| compound | case | functional | remark | result |
|---|---|---|---|---|
| Ti(N(CH3)2)2(HCl)(NH2)Cl adsorbed on N/Ti-terminated TiN(100) | - | rev-vdW-DF2 | - | net Bader charge of the adsorbate -0.72 e; ΔΦ$_{ads}$ at an area of 1.34 nm² per adsorbate 0.06 eV; upper end of the adsorbate's harmonic vibrational spectrum 3462 1/cm |
| ZnEt2 adsorbed on hydroxylated monoclinic HfO2(001), with 7.6 bridging OH per nm² | not dissociated, surface concentration 0.95E14 cm-2 | r²SCAN+rVV10 | - | net Bader charge of the adsorbate -0.02 e; adsorbate-induced shift of the vacuum level 0.14 eV |
| Hf(OMe)4 adsorbed on β-Si3N4(0001) with 6.0 F and 6.0 NH per nm² | not dissociated, surface concentration 0.67E14 cm-2 | r²SCAN+rVV10 | at best metastable, as a reacted form is lower in r2SCAN+rVV10 | net Bader charge of the adsorbate 0.04 e; adsorbate-induced shift of the vacuum level -0.49 eV |
| surface-bound PF$_2$ on silicon-terminated Mo$_3$Si(110) | - | rev-vdW-DF2 | - | net Bader charge of the adsorbate -0.57 e; ΔΦ$_{ads}$ at an area of 1.35 nm² per adsorbate 0.44 eV; upper end of the adsorbate's harmonic vibrational spectrum 732 1/cm |
| SiH$_2$Cl$_2$ adsorbed on fluorinated β-Ga$_2$O$_3$(010) with 2.9 terminal and 8.7 bridging F per nm² | not dissociated, surface concentration 0.73E14 cm-2 | r²SCAN+rVV10 | the surface is metastable, as it has a lower form; at best metastable, as a reacted form is lower in r2SCAN+rVV10 | net Bader charge of the adsorbate 0.26 e; adsorbate-induced shift of the vacuum level -0.54 eV |
| NH2NH adsorbed on Ir(111) precovered with 7.8 NH per nm² | 1.03 nm² cell | rev-vdW-DF2 | the layer rearranges into a higher form than its reference, and a lower one may exist | net Bader charge of the adsorbate -0.25 e; change in work function due to adsorption -0.30 eV; upper end of the adsorbate's harmonic vibrational spectrum 3373 1/cm |
| SiICH2CHCH2 adsorbed on Ni-terminated δ-Ni2Si(100) (axes b < a < c) | - | rev-vdW-DF2 | - | net Bader charge of the adsorbate 0.06 e; ΔΦ$_{ads}$ at an area of 1.05 nm² per adsorbate -0.36 eV; upper end of the adsorbate's harmonic vibrational spectrum 3096 1/cm |
| Ti(CH3CH(CH3)O)3(CH3C(CH3)O) adsorbed on Si-terminated C49-TiSi2(021) (axes a < c < b) | - | rev-vdW-DF2 | - | net Bader charge of the adsorbate -0.98 e; ΔΦ$_{ads}$ at an area of 1.9 nm² per adsorbate -1.23 eV; upper end of the adsorbate's harmonic vibrational spectrum 3026 1/cm |